Simulation summary

We ran HSE on a neutral indium-site vacancy (VIn) (site 1 of 4) in a sheet of In2GaTeSe2 (36-atom host supercell) (remark: doubtful) and found that its ionization potential is 5.46 eV. When SrCaMo2O8 (space group I-4, No. 82) is calculated with DFT-LDA, the energy of formation is -2.95 eV per atom. We ran GGA-PBEsol on Rh3Co7 (space group Amm2) and found that its net moment is 1.32 μB per atom. When a silicon dopant on an antimony site (SiSb) in SnSbTe3 (space group P2_1/m, No. 11) (1 of 8 replaced) is calculated with BEEF-vdW, the substitution energy is 0.79 eV. We ran EAM (force field) on FeAu4 (space group I4/mmm) and found that its shear modulus (Hill average) is 35.55 GPa, its Young's modulus (Hill average) is 99.52 GPa, its elastic constant C11 is 235.8 GPa, its elastic constant C12 is 127.9 GPa, its elastic constant C13 is 151.7 GPa and its elastic constant C33 is 170.0 GPa. We ran HSE on a thallium dopant on an aluminum site (TlAl) in 2H delafossite CuAlO2 (1 of 18 replaced) and found that its substitution energy is 8.45 eV. When a neutral Bi vacancy (site 1 of 2) in Bi2Se3 (space group P21/m) (40-atom cell, Se-rich) is calculated with r²SCAN (remark: doubtful), the defect formation energy is 1.50 eV. We ran SevenNet-l3i5 (machine-learned potential) on a silicon dopant on an aluminum site (SiAl) (site 3 of 3) in Au8Al3 (space group R-3c, No. 167) (1 of 12 replaced) and found that its substitution energy is 1.23 eV. We ran WC on Lu2MoO6 (space group I-42m, No. 121) (remark: doubtful: it includes the strain energy of another functional's geometry) and found that its energy of formation is -2.97 eV per atom. When a nickel dopant on an aluminum site (NiAl) in BaCaCuAl (space group R3m, No. 160) (1 of 7 replaced) is calculated with DFT-LDA, the density of states within about 0.4 eV of the Fermi level is 0.808 states/eV per atom. We ran GGA-PBEsol on a (10-10) thin film of Nb2CoAl3 (thickness ≈ 13 Å, indices referred to the ordered cell, Ru substituted for the outermost Al) and found that its work function is 4.39 eV. We ran GGA-PBEsol on the (100) face of YRh2Ga2 (space group P4/nmm, No. 129) (slab thickness = 8.4 Å) and found that its surface energy is 1.53 J/m². We ran HSE on a neutral niobium-site vacancy (VNb) in Nb2PtNi (space group I4/mmm, No. 139) (36-atom host supercell) and found that its density of states within about 0.4 eV of the Fermi level is 0.617 states/eV per atom. When an iodine dopant on a selenium site (ISe) (next to 1 Ca and 3 Mo) in Chevrel phase CaMo6Se8 (1 of 16 replaced) is calculated with BLYP (remark: doubtful: it includes the strain energy of another functional's geometry), the substitution energy is 0.94 eV. When SrGa5 (space group P6/mmm, No. 191) is calculated with HSEsol, the calculated band gap is 0.00 eV. When AgZnGa (space group I4mm) is calculated with GGA-PBEsol, the lowest optical phonon at the zone centre (negative if imaginary) is 109.1 cm⁻¹. We ran r²SCAN on the (10-10) face of Co2Ga2Ge (space group P-3m1, No. 164) (slab thickness = 10.2 Å) and found that its density of states within about 0.2 eV of the Fermi level is 0.734 states/eV per atom. We ran r2SCAN+D3(BJ) on TaAt4 (space group C2/m, No. 12) and found that its energy of formation is -0.56 eV per atom. When a neutral palladium-on-indium antisite defect (PdIn) in Pd2Au3In3 (space group P31m, No. 157) (supercell size: 24 atoms, reference: pure elements) is calculated with mBEEF (remark: doubtful: it includes the strain energy of another functional's geometry), the defect formation energy is 0.68 eV. When the (10-10) face of Mg3RhAg2 (space group P-3m1, No. 164) (slab thickness = 3.9 Å) is calculated with HSE, the calculated band gap is 0.00 eV. When Ge2TeSeS5 (space group Cm, No. 8) is calculated with DFT-LDA (remark: doubtful: it includes the strain energy of another functional's geometry), the energy of formation is -0.23 eV per atom. When the (11-20) face of MgNi4P2 (space group R-3m, No. 166) (slab thickness = 9.4 Å) is calculated with r2SCAN+rVV10, the density of states within about 0.2 eV of the Fermi level is 0.602 states/eV per atom. We ran rev-vdW-DF2 on Sr5Pb3O8 (space group Imm2, No. 44) and found that its hole mass (harmonic mean over directions) is 0.299 m_e. When Mn substituting for Ta in Ba2LaTaO6 (space group R-3) (1 in 4) is calculated with r2SCAN+rVV10 (remark: doubtful: the moment doesn't fit the electron count, so bands are partly filled on this k-mesh), the net spin moment of the cell is 3.874 μB and the largest spin moment on one atom is 2.607 μB. When the (110) face of CoPtNi2 (space group P4mm, No. 99) (slab thickness = 5.5 Å) is calculated with HSE, the net moment is 1.12 μB per atom. We ran HSE on a (10-11) thin film of Ta5Nb2Ni6 (thickness ≈ 8 Å, indices referred to the ordered cell, Ti substituted for the outermost Nb) (remark: doubtful) and found that its work function is 4.23 eV. When MgPbSnS3 (space group P3m1, No. 156) is calculated with r2SCANh, the calculated widest gap near the Fermi level is 0.718 eV and the calculated gap between filled and empty levels is 0.718 eV. We ran r²SCAN on Sr3AlGaAs4 (space group Cm) (remark: doubtful: the cell and its end members may not have kept one structure) and found that its energy of mixing from Sr3Ga2As4 and Sr3Al2As4 in the C2/m structure is 1.037 meV/atom. We ran r2SCAN+D3(BJ)-ATM on a neutral zirconium-on-hafnium antisite defect (ZrHf) in Hf2ZrTaS8 (space group C2/m, No. 12) (36-atom host supercell) and found that its density of states within about 0.4 eV of the Fermi level is 0.305 states/eV per atom. When the (100) face of Nb3AsP2 (space group Fdd2, No. 43) (slab thickness = 7.1 Å) is calculated with HSE (remark: doubtful), the ionization potential is 4.18 eV. When a vanadium dopant on a titanium site (site 1 of 4) in Ti4ZnAl11 (space group P4mm, No. 99) (x_V = 25%) is calculated with GGA-PBEsol, the density of states within about 0.4 eV of the Fermi level is 0.409 states/eV per atom. We ran DD-RSH-CAM+SOC on a barium dopant on a strontium site (BaSr) (site 1 of 2) in Sr2CrN3 (space group P-1, No. 2) (1 of 12 replaced) and found that its calculated widest gap near the Fermi level is 2.768 eV and its calculated gap between filled and empty levels is 2.768 eV.